Computed values

At the ωB97X-D3(BJ) level, gaseous GeCl(OMe)⁻ (doublet, anion of: chloro(methoxo)germanium) shows a Hirshfeld charge on Ge of -0.18 e, a Hirshfeld charge on Cl of -0.42 e, a Hirshfeld fragment charge of CH3O of -0.40 e, a spin population (Hirshfeld) of the germanium atom of 0.84, a spin population (Hirshfeld) of the chlorine atom of 0.06 and a Hirshfeld spin population of the methoxide ligand of 0.09.
According to RPBE//rev-vdW-DF2, the reaction CH₂CCCCH* + O* → CHCCCCH* + OH* on the Mo(110) surface (remark: not checked against measurements) has a reaction energy with each species adsorbed separately of 0.76 eV.
According to r²SCAN+rVV10//rev-vdW-DF2, the reaction CH3CH* + O* → CH2CH* + OH* on Ru(10-11) (remark: the same calculation in rev-vdW-DF2 missed its lab check) has a reaction barrier referenced to the separately adsorbed reactants of 1.27 eV.
According to detailed balance with unit sticking on r²SCAN+rVV10//rev-vdW-DF2, I2 adsorbate on IrSi(011) with Si termination, indexed with axes b < a < c (remark: the same calculation in rev-vdW-DF2 missed its lab check on binding energies; some starts fell apart, so it may be short-lived) has a log10 of the desorption rate constant in s⁻¹ at 200 °C of 2.0, a log10 of the desorption rate constant in s⁻¹ at 300 °C of 4.3 and a log10 of the desorption rate constant in s⁻¹ at 400 °C of 5.9.
According to HSE06 on r²SCAN geometries, an In atom (bonded to 5 O; 3.69 Å from the defect) at an O vacancy holding two H (charge +2; as one H on metal and a hydroxyl; the missing O was bonded to 3 In and 1 Zn; nearest metals Zn at 1.9 Å, In at 2.1 Å, In at 2.2 Å, In at 2.4 Å and In at 3.6 Å) in amorphous phase of In-Ga-Zn-O with 4:1:1 cation stoichiometry (remark: such values missed their lab check, which had only other elements; a learned potential made the glass) has a ¹¹⁵In nuclear quadrupole coupling constant (C_Q) of -212 MHz.
According to scalar-relativistic r²SCAN, an isolated pair of neutral I and Lu atoms (lowest electronic state found) has an energy of the HOMO with the atoms 0.4 Å apart of -2.51 eV, an energy of the HOMO with the atoms 0.45 Å apart of -3.93 eV, an energy of the HOMO with the atoms 0.5 Å apart of -3.81 eV, an energy of the HOMO with the atoms 0.6 Å apart of -5.61 eV, an energy of the HOMO with the atoms 0.7 Å apart of -5.75 eV and an energy of the HOMO with the atoms 0.8 Å apart of -4.83 eV.
According to HSE06 on r²SCAN geometries, an In atom (neighbours O at 2.06, 2.09, 2.09 and 2.13 Å; nearest metal Zn at 3.20 Å; 2.48 Å from the defect) at an O vacancy (charge +2; the missing O was bonded to 1 In, 1 Ga and 1 Zn; nearest metals Zn at 2.1 Å, Ga at 2.4 Å, In at 2.5 Å, In at 3.0 Å and Zn at 3.0 Å) in amorphous In-Ga-Zn oxide (In:Ga:Zn = 4:2:3) (remark: such values missed their lab check, which had only other elements; a learned potential made the glass) has a ¹¹⁵In nuclear quadrupole coupling constant (C_Q) of 181 MHz and an electric field gradient asymmetry parameter of 0.53.
At the ωB97M-V/C-PCM//B3LYP-D4 level, the aqueous cleavage of the Ti-N bond of Ti(OH)3-NHTi(OH)3 (a cluster model of the oxidised surface of a nitride of Ti) by H3PO4 (3 further explicit waters, etchant at 1 mol/L, a path on which the metal first binds the new group) (remark: this method missed its lab check; the metal has fewer neighbors than in many solids, so may react far more easily than its film; the metal may hold too few waters; ωB97M-V's barriers on metals are below measured ones; forms with a further bridge, which can be much lower, were left out) shows an activation free energy at 25 °C (largest rise from the reactants or any earlier minimum) of 44.2 kJ mol⁻¹ and a log10 of the reaction rate per bond in 1/s from the Eyring equation at 25 °C with 1 M etchant of 5.1.
At the RPBE//rev-vdW-DF2 level, AlH(CH3)2 adsorbed on Al/Sc-terminated Al3Sc(111) (remark: the same calculation in rev-vdW-DF2 missed its lab check; some starts fell apart, so it may be short-lived) shows a surface binding energy of the adsorbate, E_b (negative if bound) of -0.89 eV and a formation energy E_f with respect to solid aluminum and gaseous CH₄ and H₂ of 0.93 eV.
According to harmonic transition-state theory on optB88-vdW//rev-vdW-DF2, the reaction Cu(dmap)2* → Cu(CH3N(CH3)CH2C(CH3)O)(dmap)* + H* on Al-terminated θ-CuAl2(001) precovered with 1.1 dmap per nm² (1.83 nm² cell, dmap: 1-dimethylamino-2-propoxide) (remark: the same calculation in rev-vdW-DF2 missed its lab check on clean surfaces' barriers; the surface itself rearranges; may be too fast, as any rise to the separated fragments isn't counted) has a lg(k_fwd/s⁻¹) at 200 °C of -0.5, a lg(k_fwd/s⁻¹) at 300 °C of 2.0, a lg(k_fwd/s⁻¹) at 400 °C of 3.7 and a log10(reaction probability per collision from the gas) at 300 °C, site blocking by the layer ignored of 0.0.
At the B3LYP-D4/C-PCM level, the fifth transition state in the aqueous cleavage of the Si-N bond of Si(NH2)2F-NHSiH3 (a cluster model of silicon nitride) by acid hydrolysis with H3O⁺ (3 further explicit waters, etchant at 1 mol/L, associative path; at this point: 3 H transfers) shows a Si-N bond distance (bond to the leaving group) of 1.833 Å and an absolute value of the imaginary frequency of 711 cm^-1.
At the r²SCAN on r²SCAN+rVV10 geometries level, a C atom (bonded to H and 2 C, and to W of the surface; one of 3 alike) of intact adsorbed aniline on clean W(110) (surface coverage 0.88 nm⁻²) shows a Bader charge on C in the ground state of -0.23 e, a net Bader charge of the core-ionized carbon atom, core-hole charge included of -1.22 e, a core-hole-induced increase in the adsorbate's Bader electron count (overestimates CT) of 0.85 and a peak-to-peak variation of the initial-state carbon 1s shift among like atoms of 0.32 eV.
At the r²SCAN level, a Ga atom (with a share of the trapped electrons; neighbours O at 1.87, 1.90 and 1.97 Å; nearest metal In at 2.75 Å; 1.62 Å from the defect) at an O vacancy (charge 0; the missing O was bonded to 2 In and 1 Ga; nearest metals Ga at 1.6 Å, In at 1.9 Å, In at 2.4 Å, Ga at 3.0 Å and Ga at 3.4 Å) in amorphous In-Ga oxide (In:Ga = 1:2) (remark: a learned potential made the glass) shows an additional s electron count in the atom's sphere compared with its defect-free value of 0.09.
At the rev-vdW-DF2//r²SCAN+rVV10 level, the reaction CoCp(CO)2 → Co(C5H5)(CO)* + CO (CoCp(CO)2 = dicarbonyl(cyclopentadienyl)cobalt) at a full inhibitor layer of bis(dimethylamino)dimethylsilane (bound by SiMe2(NMe2)2 + H* → SiC4H12N* + C2H7N; 0.7 per nm²) on methylated amorphous SiO₂ with 2.8 × 10¹⁴ Si-CH₃/cm² and 1.4 × 10¹⁴ OH/cm² (SiOCH model) (surface cell area 1.45 nm²) (remark: not checked against measurements; one patch of a glass that a learned potential made; the slab may have a lower form) shows an energy of the transition state with respect to the separated reactants of 2.14 eV, an activation energy from the adsorbed state of 2.64 eV, a transition-state energy difference between the inhibited and uninhibited surfaces (inhibited − uninhibited, each at its best site) of 0.85 eV, a reaction energy with the products still adsorbed, referenced to the separated reactants of 1.93 eV and a reaction energy from the separated reactants to the separated products of 2.06 eV.
According to HSE06 ΔSCF, an O atom (bonded to 1 Si at 1.64 Å and 2 Hf at 2.15 to 2.19 Å; 2.4 Å from the defect's centre; 0.2 Å into the amorphous SiO2 from the interface) at an O vacancy (charge -1; spin moment 1 μB; 0.5 Å into the monoclinic HfO2 from the interface) in a stack of m-HfO₂(001) on a-SiO₂ (remark: atoms' shifts narrowly missed their lab check; one small model of the interface; the mean of any spin-split line; includes this model's interface dipole) has an O 1s XPS chemical shift from the mean line inside the monoclinic HfO₂ layer of the defect-free stack of 0.41 eV.
According to r²SCAN on r²SCAN+rVV10 geometries, the adsorbed product of the step O-H* + MoO2Cl2 → O-MoO2Cl* + HCl on hydroxylated wz-ZnO(0001) (5.6 μ-OH nm⁻²) (surface coverage 0.92 nm⁻²) (remark: the slab has an unscreened polarization field; the product may have lower forms) has a ΔVL on adsorption with respect to the adsorbate-free substrate of 1.88 eV.
According to r²SCAN+rVV10, Ru adatom on free-standing monolayer 2H-MoTe₂ (remark: the same atoms are lower as another defect; not checked against measurements) has a neutral-defect formation energy with μ_Ru from hcp Ru of 3.96 eV.
At the r²SCAN on r²SCAN+rVV10 geometries level, the reaction Ge-S + HF → Ge-F + H-S of one molecule with one Ge-S bond in GeS₂ in non-crystalline form (for the bond that gave the lowest TS in the search) (remark: barely checked against measurements; a learned potential made the glass; probably about 0.2 eV too low, to judge by coupled cluster on molecules; the molecule may have easier ways to react; a higher saddle may lie on the way) shows a transition-state energy above the molecule's lowest state beside the bond of 0.18 eV.
According to GGA-PBEsol, Mn solute at the Σ5(310)[001] STGB in fcc Rh (one solute per 0.91 nm² of boundary area) (remark: only its sign in r2SCAN was checked against measurements) has a Rice-Wang change in cleavage work per impurity atom (negative when embrittling), impurity left in place on cleavage of -0.07 eV.
According to harmonic transition-state theory on RPBE//rev-vdW-DF2, Ta(NH)F₃* decomposition to TaF₃* and NH* over the N-terminated (101̄1) facet of epsilon-TaN (remark: the saddle has no imaginary mode on a rigid slab) has a lg(k_fwd/s⁻¹) at 200 °C of 3.0, a lg(k_fwd/s⁻¹) at 300 °C of 4.7, a lg(k_fwd/s⁻¹) at 400 °C of 5.9 and a log10 of the reverse rate constant in s⁻¹ at 300 °C, per site at unit coverages of 7.6.
According to r²SCAN + T-matrix and Boltzmann transport, a substitutional Zn impurity at the Mg site in magnesia (MgO) (neutral point defects, number density 1·10²⁰ cm⁻³) (remark: this method missed its lab check) has a k_L (T = 200 K) of 68.6 W/m-K, a k_L (T = 400 K) of 34.0 W/m-K and a k_L (T = 600 K) of 21.9 W/m-K.
According to scalar-relativistic CCSD(T), the Fe + Re system (two neutral atoms in free space) (ΔE = E_pair − ΣE_atom, lowest electronic state identified) (remark: not checked against measurements; lacks spin-orbit coupling, which matters here) has a V(r = 2 Å) of 0.392 eV.
At the PBEsol + Boltzmann transport with a constant mean free path level, LaIrGe₃ (space group No. 107) (r2SCAN-optimized geometry) (remark: the same calculation in r2SCAN missed its lab check) shows an initial slope dρ_H/dB of the ordinary Hall resistivity for B ∥ a at 295 K (negative if electron-like) of 2.13 ×10⁻¹⁰ m³/C, a 295 K low-field ordinary Hall coefficient (B along c, electrons negative, holes positive) of 1.30 ×10⁻¹⁰ m³/C and an orientation-averaged normal Hall coefficient at 295 K (low field, negative for n-type conduction) of 1.85 ×10⁻¹⁰ m³/C.
At the B3LYP-D4/C-PCM level, the first saddle point along the Si–N bond-breaking path for Si(OH)₃-NHSi(CH₃)₃ (SiCN cluster model) + F⁻ in water (3 further explicit waters, etchant at 1 mol/L, associative path; at this point: Si-F forms) shows a Si-N bond distance (bond to the leaving group) of 1.733 Å, an absolute value of the imaginary frequency of 139 cm^-1, a length of the partially formed Si-F bond of 2.136 Å and an angle between the forming bond and the leaving-group bond of 84 deg.